Computed values

- Cs2RbBiTe3 in Pnma, (101) surface plane: r²SCAN+rVV10 ionization potential 3.97 eV
- Ga2TeSe2 in Pmmn, (001) surface plane: r²SCAN+rVV10 ionization potential 4.28 eV
- KAgZn2As2Se6 in I222, (011) surface plane: r²SCAN ionization potential 5.11 eV
- Be2Si5N8 in P21/m, (100) surface plane: r²SCAN ionization potential 5.97 eV
- AlSiCN in P3m1, (11-20) surface: r²SCAN ionization potential 5.35 eV
- KYTe2 in R-3m, (10-14) surface plane: r²SCAN ionization potential 4.78 eV
- MgSb2Se4 in Pnma, (001) surface plane: r²SCAN ionization potential 5.85 eV
- FeTeSe in Pmn21, (110) surface plane, non-spin-polarized: r²SCAN+rVV10 ionization potential 4.80 eV
- ordered MgSe0.5S0.5 in P-4m2, (112) surface plane: r²SCAN ionization potential 6.45 eV
- WOF4 in I4, (110) surface: r²SCAN ionization potential 10.40 eV
- Li2CdSiTe4 in I-4, (100) surface plane: r²SCAN ionization potential 5.46 eV
- Al6TeO12 in R-3, (0001) surface plane: r²SCAN ionization potential 7.15 eV
- K3Ga3Sn12Ge8 in Pm-3n, (111) surface plane: r²SCAN ionization potential 4.54 eV
- MgGeN2 in I-42d, (110) surface: r²SCAN+rVV10 ionization potential 5.56 eV
- ZnGa2GeN4 in I-42m, (102) surface plane: r²SCAN ionization potential 5.57 eV
- Ga2IrNb3O12 in P21/c, (001) surface plane: r²SCAN ionization potential 6.38 eV
- Ba2MgAsP in Cmc21, (130) surface plane: r²SCAN+rVV10 ionization potential 3.21 eV
- scandium molybdate (Sc2Mo3O12) in R-3c, (01-12) surface plane: r²SCAN ionization potential 8.55 eV
- boron oxyfluoride (BOF) in Pbca, (001) surface plane: r²SCAN ionization potential 10.88 eV
- thallium(I) sulfide (Tl2S) in P-3m1, (0001) surface plane: r²SCAN+rVV10 ionization potential 3.73 eV
- Co4Si3O12 in I-42d, (102) surface plane, non-spin-polarized: r²SCAN ionization potential 6.20 eV
- ordered LiGa0.5Al0.5Si in P-4m2, (112) surface plane: r²SCAN ionization potential 3.77 eV
- nitrogen trifluoride (NF3) in R3m, (11-20) surface plane: r²SCAN ionization potential 8.76 eV
- B8 magnesium telluride, (11-24) surface plane: r²SCAN+rVV10 ionization potential 5.28 eV
- Ti5O9(SO3) in P-1, (100) surface plane: r²SCAN ionization potential 7.32 eV
- tin thiohypodiphosphate (Sn2P2S6) in R-3, (0001) surface plane: r²SCAN+rVV10 ionization potential 5.92 eV
- GaSBr in Pmn21, (010) surface plane: r²SCAN+rVV10 ionization potential 6.88 eV
- BaGe2B6 in R3m, (11-20) surface plane: r²SCAN ionization potential 4.33 eV
- Be2Ge5N8 in C2/m, (100) surface plane: r²SCAN ionization potential 5.78 eV
- CuPd2O3 in Cccm, (311) surface plane: r²SCAN+rVV10 ionization potential 5.50 eV
- B2O3NH3 in P21, (001) surface plane: r²SCAN+rVV10 ionization potential 6.92 eV
- Cs2Cd3Te4 in Ibam, (001) surface plane: r²SCAN+rVV10 ionization potential 3.08 eV